Relaxed structures from a DFT study of interstitial Li at the P core of the perfect 60° dislocation in GaP (F-43m)

They can include metastable forms and reference structures, such as a clean host or a free molecule. Learned potentials proposed many of the starting structures, and made any amorphous part.

The defect in the dipole's cell (Ga288LiP288, charge -1), relaxed in r2SCAN:
577
Lattice="18.2202 -18.9769 -0.8794 21.7806 18.9769 0.4988 0 0 15.4207" pbc="T T T"
P 23.839 -0.407 -0.22
P 22.122 -3.562 0.005
Ga 17.625 -2.769 -0.011
Ga 24.34 -2.745 0.007
P 20.065 -6.721 0.147
Ga 22.284 -5.928 0.128
P 15.473 -3.608 0.072
P 19.852 -16.204 0.189
Ga 15.49 -15.423 0.241
Ga 22.134 -15.404 0.194
P 22.295 -13.033 0.219
Ga 17.855 -12.251 0.245
Ga 24.566 -12.27 0.239
P 17.901 -9.888 0.247
P 24.621 -9.876 0.215
Ga 20.116 -9.087 0.205
P 26.88 -6.638 0.191
Ga 15.634 -5.96 0.206
P 29.179 -3.281 0.163
P 15.643 -13.061 0.302
Ga 26.873 -9.055 0.256
Ga 29.138 -5.733 0.255
P 10.657 -0.668 0.295
Ga 13.518 -9.129 0.361
P 13.467 -6.797 0.363
Ga 11.19 -2.952 0.382
Ga 31.646 -2.618 0.447
P 11.323 -9.905 0.484
Ga 9.105 -6.143 0.591
P 38.911 -0.418 0.621
P 32.297 -0.313 0.647
Ga 34.587 0.404 0.626
P 6.881 -6.784 0.697
P 9.097 -3.848 0.71
Ga 4.978 -2.749 0.848
P 35.057 2.748 0.797
Ga 33.105 6.753 0.925
P 5.514 -0.425 1.043
Ga 1.177 0.427 1.008
Ga 30.882 3.792 0.968
P 30.883 6.097 1.031
Ga 7.843 0.312 1.082
P 8.483 2.636 1.113
Ga 28.663 9.874 1.131
P 28.719 3.031 1.187
Ga 10.906 3.334 1.242
P 10.879 5.783 1.216
Ga 26.49 6.821 1.23
P 13.133 9.089 1.235
P 26.452 9.145 1.235
P 24.333 5.946 1.32
Ga 13.128 6.668 1.288
P 19.874 9.078 1.334
Ga 15.392 9.88 1.303
Ga 22.091 9.884 1.313
P 22.145 12.248 1.337
P 15.454 12.268 1.302
Ga 17.725 13.036 1.347
Ga 24.358 13.071 1.303
P 15.623 2.731 1.416
Ga 17.846 3.547 1.444
Ga 24.476 3.589 1.38
P 17.695 5.915 1.364
Ga 19.916 6.712 1.363
P 17.927 15.401 1.398
P 24.532 15.429 1.376
Ga 20.207 16.216 1.413
P 13.878 -0.512 1.547
P 22.315 2.754 1.464
Ga 16.033 0.377 1.6
P 20.52 -0.421 1.683
P 27.157 -0.334 1.7
Ga 22.693 0.404 1.67
Ga 29.111 0.822 1.766
P 18.759 -3.572 1.938
Ga 20.95 -2.767 1.904
P 25.576 -3.503 1.978
Ga 14.353 -2.831 1.985
Ga 27.837 -2.627 2.018
Ga 18.778 -15.403 2.125
Ga 21.185 -12.241 2.148
P 21.239 -9.871 2.135
Ga 23.48 -9.083 2.133
P 16.743 -6.744 2.134
P 23.447 -6.704 2.071
Ga 18.934 -5.933 2.067
Ga 25.684 -5.881 2.095
P 16.538 -16.229 2.155
P 18.947 -13.039 2.166
Ga 14.582 -12.251 2.244
P 27.996 -9.908 2.199
Ga 16.801 -9.099 2.18
P 30.268 -6.609 2.212
P 14.607 -9.907 2.274
Ga 12.369 -6.04 2.307
Ga 32.56 -5.879 2.344
P 12.257 -3.716 2.295
Ga 10.221 -9.169 2.434
P 32.727 -3.5 2.383
Ga 35.071 -2.752 2.449
P 10.2 -6.86 2.492
P 35.611 -0.422 2.547
Ga 5.84 -5.971 2.649
Ga 37.877 0.401 2.556
Ga 31.341 0.65 2.615
P 5.93 -3.63 2.748
Ga 8.139 -2.973 2.679
Ga 34.073 3.618 2.746
P 34.163 5.955 2.83
P 2.213 -0.393 2.929
P 31.876 2.936 2.862
P 8.757 -0.706 3.012
Ga 4.494 0.419 2.969
P 5.007 2.757 2.997
Ga 7.353 3.485 3.039
Ga 29.789 6.827 2.984
P 29.768 9.141 3.036
Ga 27.655 3.777 3.127
P 7.462 5.879 3.052
P 27.588 6.092 3.145
Ga 9.746 6.64 3.125
Ga 12.009 9.939 3.142
P 12.171 2.62 3.201
P 14.303 5.892 3.236
P 16.52 9.08 3.24
P 23.183 9.092 3.234
Ga 25.373 9.92 3.175
P 25.408 12.262 3.215
Ga 12.613 0.254 3.349
P 25.575 2.799 3.313
Ga 14.412 3.504 3.304
P 21.037 5.922 3.296
Ga 16.546 6.7 3.278
Ga 23.232 6.733 3.25
Ga 18.762 9.869 3.26
P 18.826 12.238 3.272
Ga 21.065 13.044 3.273
P 21.265 15.407 3.331
Ga 23.507 16.245 3.318
P 19.001 2.75 3.396
Ga 21.195 3.559 3.376
P 17.192 -0.425 3.574
P 23.839 -0.407 3.635
Ga 19.371 0.395 3.574
Ga 25.991 0.463 3.582
Ga 17.623 -2.768 3.844
P 15.472 -3.609 3.932
P 22.122 -3.562 3.86
Ga 24.34 -2.745 3.862
P 19.852 -16.204 4.044
Ga 22.134 -15.405 4.047
P 20.065 -6.721 4.003
P 26.881 -6.639 4.046
Ga 22.284 -5.928 3.984
P 29.179 -3.281 4.018
Ga 15.49 -15.423 4.096
P 22.295 -13.034 4.074
Ga 17.855 -12.25 4.101
Ga 24.566 -12.269 4.093
P 17.901 -9.888 4.103
P 24.621 -9.875 4.071
Ga 20.116 -9.086 4.061
Ga 26.875 -9.058 4.108
Ga 15.633 -5.96 4.063
Ga 29.138 -5.733 4.109
P 10.658 -0.662 4.131
P 15.643 -13.061 4.158
Ga 13.517 -9.128 4.216
P 13.467 -6.796 4.218
Ga 11.185 -2.931 4.244
P 11.323 -9.906 4.339
Ga 31.646 -2.618 4.302
Ga 9.103 -6.138 4.446
P 38.912 -0.418 4.476
P 32.297 -0.313 4.502
Ga 34.587 0.404 4.481
P 6.881 -6.785 4.552
P 9.097 -3.847 4.562
Ga 4.979 -2.747 4.7
P 35.057 2.748 4.652
Ga 30.882 3.792 4.823
Ga 33.105 6.753 4.78
P 5.521 -0.426 4.894
Ga 7.859 0.305 4.909
Ga 1.179 0.427 4.861
P 30.883 6.097 4.886
P 8.486 2.635 4.965
P 28.719 3.032 5.041
Ga 28.663 9.875 4.986
Ga 10.905 3.332 5.089
P 10.879 5.783 5.069
Ga 13.126 6.67 5.141
Ga 26.489 6.821 5.085
P 13.133 9.09 5.089
P 26.452 9.145 5.09
Ga 24.475 3.589 5.235
P 17.695 5.916 5.219
P 24.333 5.946 5.175
Ga 19.916 6.712 5.218
P 19.874 9.079 5.189
Ga 15.391 9.881 5.158
Ga 22.091 9.884 5.168
P 22.146 12.248 5.191
P 15.454 12.269 5.158
Ga 17.725 13.036 5.201
Ga 24.358 13.072 5.158
P 24.534 15.429 5.231
P 15.623 2.732 5.268
P 22.315 2.754 5.318
Ga 17.843 3.546 5.299
P 17.927 15.402 5.253
Ga 20.207 16.216 5.268
P 13.863 -0.508 5.364
P 20.522 -0.42 5.538
Ga 16.014 0.375 5.454
Ga 22.694 0.404 5.525
P 27.156 -0.334 5.555
Ga 29.111 0.821 5.617
P 18.758 -3.571 5.793
P 25.576 -3.503 5.832
Ga 14.347 -2.811 5.838
Ga 20.949 -2.767 5.759
P 23.447 -6.705 5.927
Ga 18.933 -5.932 5.922
Ga 25.684 -5.881 5.949
Ga 27.837 -2.627 5.872
P 16.539 -16.23 6.01
Ga 18.779 -15.404 5.98
P 18.947 -13.039 6.021
Ga 21.185 -12.241 6.002
P 21.239 -9.871 5.99
Ga 16.8 -9.098 6.036
Ga 23.48 -9.084 5.989
P 16.742 -6.743 5.99
Ga 14.582 -12.251 6.1
P 14.607 -9.906 6.13
P 27.996 -9.906 6.054
P 30.268 -6.607 6.067
P 12.258 -3.715 6.147
Ga 12.369 -6.037 6.162
Ga 32.56 -5.879 6.199
P 32.727 -3.5 6.238
Ga 10.221 -9.169 6.289
P 10.2 -6.86 6.346
Ga 35.071 -2.752 6.304
P 35.611 -0.422 6.402
Ga 37.877 0.401 6.41
Ga 5.84 -5.97 6.503
Ga 8.141 -2.972 6.527
Ga 31.34 0.65 6.47
P 5.931 -3.629 6.6
Ga 34.073 3.618 6.601
P 31.875 2.936 6.717
P 34.163 5.955 6.686
P 2.214 -0.393 6.783
Ga 4.495 0.418 6.815
Ga 29.789 6.827 6.839
P 8.763 -0.704 6.854
P 5.008 2.756 6.851
Ga 7.355 3.484 6.883
P 7.463 5.879 6.907
P 29.768 9.141 6.891
Ga 27.655 3.777 6.982
P 27.588 6.092 7
Ga 9.746 6.643 6.973
Ga 12.009 9.941 6.996
Ga 25.374 9.92 7.03
P 12.172 2.618 7.051
P 14.303 5.892 7.09
Ga 16.546 6.7 7.132
Ga 23.232 6.734 7.105
P 16.52 9.08 7.094
P 23.183 9.092 7.089
Ga 18.762 9.869 7.115
P 18.826 12.238 7.127
P 25.408 12.262 7.07
Ga 21.065 13.044 7.127
Ga 12.614 0.248 7.177
P 19.003 2.75 7.249
P 25.575 2.799 7.168
Ga 14.411 3.504 7.155
Ga 21.196 3.56 7.231
P 21.037 5.922 7.151
P 21.265 15.407 7.186
Ga 23.507 16.245 7.171
P 17.193 -0.425 7.423
Ga 19.37 0.396 7.428
Ga 25.992 0.464 7.437
P 23.839 -0.407 7.49
P 22.122 -3.562 7.715
Ga 17.621 -2.767 7.699
Ga 24.34 -2.745 7.717
Ga 22.284 -5.928 7.839
P 15.469 -3.605 7.783
P 19.853 -16.204 7.9
Ga 22.136 -15.406 7.899
P 22.295 -13.035 7.93
Ga 24.567 -12.273 7.948
P 24.621 -9.878 7.927
Ga 20.116 -9.086 7.915
P 20.065 -6.721 7.857
P 26.88 -6.638 7.9
Ga 15.632 -5.956 7.917
P 29.179 -3.281 7.873
Ga 15.49 -15.423 7.951
P 15.643 -13.061 8.013
Ga 17.855 -12.25 7.955
P 17.901 -9.888 7.958
Ga 26.873 -9.055 7.96
Ga 29.138 -5.732 7.964
P 10.66 -0.659 7.981
Ga 13.517 -9.127 8.072
P 13.467 -6.795 8.074
Ga 11.187 -2.928 8.093
P 11.323 -9.905 8.194
Ga 31.646 -2.618 8.157
Ga 9.104 -6.14 8.298
P 38.912 -0.418 8.331
Ga 34.587 0.404 8.336
P 6.881 -6.785 8.406
P 9.1 -3.848 8.411
P 32.297 -0.313 8.357
Ga 4.978 -2.749 8.55
P 35.057 2.748 8.507
Ga 33.105 6.753 8.635
P 5.519 -0.427 8.744
Ga 7.854 0.305 8.742
Ga 1.177 0.426 8.713
Ga 30.882 3.792 8.678
P 30.883 6.097 8.741
P 8.489 2.632 8.812
Ga 28.663 9.875 8.84
P 28.719 3.031 8.897
Ga 10.907 3.336 8.93
P 10.88 5.786 8.92
Ga 26.489 6.821 8.94
P 13.133 9.092 8.944
P 26.452 9.145 8.945
P 24.333 5.946 9.03
Ga 13.129 6.672 8.992
P 19.875 9.079 9.043
Ga 15.392 9.882 9.012
Ga 22.092 9.884 9.022
P 22.146 12.248 9.046
P 15.455 12.269 9.013
Ga 24.358 13.072 9.012
P 15.629 2.732 9.118
Ga 24.476 3.589 9.09
P 17.697 5.917 9.072
Ga 19.917 6.713 9.073
Ga 17.725 13.036 9.056
P 17.927 15.402 9.108
P 24.532 15.429 9.085
Ga 20.207 16.216 9.122
P 13.872 -0.507 9.207
P 22.315 2.754 9.173
Ga 17.848 3.547 9.153
Ga 16.024 0.375 9.304
P 20.521 -0.42 9.393
P 27.156 -0.334 9.41
Ga 22.693 0.404 9.38
Ga 29.111 0.822 9.475
P 18.759 -3.572 9.646
Ga 20.949 -2.766 9.614
P 25.576 -3.503 9.688
Ga 14.351 -2.81 9.693
Ga 27.837 -2.627 9.728
Ga 18.778 -15.403 9.834
P 21.239 -9.871 9.845
Ga 23.48 -9.083 9.843
P 16.743 -6.743 9.843
P 23.447 -6.704 9.781
Ga 18.934 -5.933 9.777
Ga 25.684 -5.881 9.805
P 16.539 -16.229 9.865
P 18.947 -13.039 9.876
Ga 21.185 -12.241 9.857
P 27.995 -9.901 9.907
Ga 16.801 -9.098 9.89
P 30.268 -6.607 9.922
Ga 14.582 -12.251 9.954
P 14.607 -9.907 9.984
Ga 12.369 -6.036 10.017
P 12.258 -3.711 10.001
Ga 10.221 -9.169 10.144
Ga 32.561 -5.878 10.054
P 32.727 -3.499 10.094
P 10.2 -6.859 10.199
Ga 35.072 -2.751 10.159
P 35.611 -0.422 10.257
Ga 37.877 0.401 10.266
Ga 31.34 0.65 10.325
Ga 5.84 -5.973 10.357
Ga 8.14 -2.983 10.372
P 5.929 -3.631 10.453
Ga 34.073 3.618 10.456
P 34.163 5.955 10.541
P 2.21 -0.394 10.637
P 31.875 2.936 10.572
P 8.737 -0.706 10.701
Ga 4.488 0.42 10.659
P 5.01 2.755 10.707
Ga 7.359 3.472 10.726
Ga 29.789 6.827 10.694
P 29.768 9.141 10.746
Ga 27.655 3.777 10.837
P 7.464 5.87 10.765
Ga 9.74 6.653 10.813
Ga 12.011 9.943 10.85
P 12.184 2.634 10.897
P 14.308 5.897 10.943
P 27.588 6.092 10.855
P 16.522 9.082 10.949
P 23.183 9.092 10.944
Ga 25.373 9.919 10.885
P 25.407 12.262 10.925
Ga 12.649 0.265 11.018
P 25.575 2.799 11.024
Ga 14.431 3.511 11.005
P 21.037 5.922 11.006
Ga 16.552 6.703 10.986
Ga 23.232 6.733 10.96
Ga 18.763 9.87 10.97
P 18.827 12.239 10.982
Ga 21.065 13.044 10.982
P 21.264 15.407 11.041
Ga 23.506 16.244 11.025
P 19.004 2.75 11.105
Ga 21.196 3.559 11.086
P 17.194 -0.427 11.278
P 23.839 -0.407 11.346
Ga 19.371 0.395 11.283
Ga 25.991 0.464 11.292
P 15.473 -3.608 11.635
P 22.122 -3.562 11.57
Ga 17.625 -2.769 11.553
Ga 24.34 -2.745 11.573
P 20.065 -6.721 11.712
Ga 22.284 -5.928 11.694
P 29.179 -3.281 11.729
P 19.853 -16.204 11.754
Ga 15.49 -15.423 11.806
Ga 22.134 -15.405 11.756
P 22.295 -13.034 11.784
Ga 17.855 -12.25 11.811
Ga 24.566 -12.27 11.803
P 17.901 -9.888 11.813
P 24.62 -9.877 11.781
Ga 20.116 -9.086 11.77
Ga 26.873 -9.057 11.819
P 26.88 -6.639 11.756
Ga 15.634 -5.959 11.771
Ga 29.138 -5.733 11.82
P 10.675 -0.676 11.75
P 15.643 -13.061 11.867
Ga 13.517 -9.129 11.926
P 13.467 -6.796 11.927
P 11.323 -9.905 12.049
Ga 11.189 -2.952 11.955
Ga 31.646 -2.618 12.012
Ga 9.104 -6.145 12.153
P 38.913 -0.418 12.186
P 32.297 -0.313 12.212
Ga 34.587 0.404 12.192
P 6.88 -6.785 12.261
P 9.096 -3.85 12.262
Ga 4.973 -2.763 12.405
P 35.057 2.748 12.362
Ga 30.882 3.792 12.533
Ga 33.105 6.753 12.49
P 5.481 -0.431 12.606
Ga 7.783 0.263 12.594
Ga 1.178 0.427 12.571
P 30.883 6.097 12.597
P 8.491 2.617 12.679
Ga 28.663 9.874 12.696
P 28.719 3.031 12.752
Ga 10.965 3.448 12.764
P 10.882 5.839 12.779
Ga 13.149 6.686 12.85
Ga 26.49 6.82 12.795
P 13.137 9.1 12.8
P 26.452 9.145 12.8
Ga 24.476 3.589 12.945
P 17.695 5.915 12.929
P 24.333 5.946 12.885
Ga 19.917 6.712 12.929
P 19.874 9.078 12.899
Ga 15.396 9.885 12.868
Ga 22.091 9.883 12.878
P 22.144 12.247 12.902
P 15.456 12.271 12.868
Ga 17.727 13.037 12.912
Ga 24.356 13.069 12.867
P 24.527 15.426 12.941
P 15.63 2.727 12.972
P 22.315 2.754 13.029
Ga 17.85 3.545 13.009
P 17.927 15.403 12.963
Ga 20.208 16.217 12.978
P 13.865 -0.511 13.073
P 20.521 -0.421 13.249
Ga 16.023 0.369 13.159
Ga 22.694 0.404 13.236
P 27.156 -0.334 13.265
Ga 29.111 0.822 13.329
P 18.759 -3.572 13.503
P 25.576 -3.503 13.543
Ga 14.359 -2.818 13.544
Ga 20.95 -2.767 13.469
P 23.447 -6.704 13.636
Ga 18.934 -5.933 13.632
Ga 27.837 -2.627 13.583
Li 10.383 0.873 13.636
P 16.539 -16.229 13.72
Ga 18.778 -15.403 13.69
P 18.947 -13.039 13.731
Ga 21.185 -12.241 13.712
P 21.239 -9.871 13.7
Ga 16.801 -9.099 13.746
Ga 23.48 -9.083 13.699
P 16.743 -6.744 13.699
Ga 25.684 -5.882 13.661
Ga 14.582 -12.251 13.81
P 14.607 -9.907 13.839
P 27.995 -9.902 13.767
P 30.268 -6.607 13.778
Ga 12.37 -6.043 13.872
Ga 32.561 -5.878 13.91
P 12.265 -3.716 13.857
P 32.727 -3.499 13.949
Ga 10.221 -9.169 14
Ga 35.072 -2.751 14.015
P 10.2 -6.859 14.056
P 35.611 -0.422 14.112
Ga 37.877 0.401 14.121
Ga 5.838 -5.977 14.214
Ga 8.137 -3.015 14.232
Ga 31.34 0.65 14.18
P 5.922 -3.634 14.313
Ga 34.073 3.618 14.311
P 31.875 2.936 14.427
P 34.163 5.955 14.396
P 2.21 -0.392 14.496
Ga 4.486 0.424 14.542
Ga 29.789 6.827 14.55
P 8.716 -0.733 14.604
P 5.006 2.759 14.562
Ga 7.353 3.479 14.602
P 7.462 5.875 14.616
P 29.768 9.141 14.601
Ga 27.655 3.776 14.693
P 27.588 6.092 14.71
Ga 9.738 6.65 14.703
Ga 12.01 9.942 14.71
Ga 25.373 9.918 14.741
P 12.167 2.609 14.764
P 14.302 5.886 14.803
Ga 16.548 6.697 14.844
Ga 23.232 6.733 14.816
P 16.519 9.077 14.805
P 23.182 9.091 14.799
Ga 18.762 9.867 14.826
P 18.826 12.237 14.838
P 25.405 12.26 14.781
Ga 21.065 13.043 14.838
P 25.575 2.799 14.879
Ga 14.434 3.497 14.861
Ga 21.196 3.559 14.942
P 21.037 5.921 14.862
P 21.264 15.407 14.897
Ga 23.506 16.244 14.884
Ga 12.708 0.2 14.962
P 19.003 2.749 14.962
P 17.191 -0.427 15.135
Ga 19.371 0.394 15.138
Ga 25.992 0.464 15.147
